Calculated properties

Within DD-PBE0 on HSE06 geometries, Sb on Si's site next to interstitial C in diamond cubic Si in Fd-3m (charge +2, spin 1/2, about Cs symmetry, nucleus: Si with 4 Si at 2.29 to 2.36 Å, 3.39 Å from the atom with the most spin, mean of 2 alike) is found to have a net spin on the atom (in its Voronoi cell) of 0.031 electrons.